Nb2O5 in the amorphous state, reaction Nb-O + HF → Nb-F + H-O of one molecule with one Nb-O bond, product side, one reacting bond of 3.99 Å picked for a low-energy TS, attacked Nb centre bearing 6 O, departing O bearing 2 Nb at 55° and 167° to the reacting bond by r²SCAN+rVV10 (remark: a learned potential made the glass; other bonds change too; the molecule falls apart with no barrier; the attacked bond doesn't fully break) -> distance from the attacked Nb to the leaving O 3.75 Å, distance from the attacked Nb to the molecule's F 1.89 Å, distance from the molecule's F to the transferred H 2.00 Å, distance from the leaving O to the transferred H 0.98 Å